First-principles data

| Crystal | Symmetry | Theory | Magnetic moment [μB per atom] |
|---|---|---|---|
| La3Bi5Tc8O40 | P1 | r2SCANh | 0.00 |
| RbNbO3 | P4mm | r2SCAN | 0.00 |